Simulation summary

Compound	Space group	Functional	Calculated direct gap E_g^dir [eV]	Calculated E_g^SOC [eV]	Density ρ [g/cm3]	Energy relative to the most stable decomposition products [meV/atom]
BGaHgS4	I-4	HSE06+D3	2.88	2.63	5.22	-7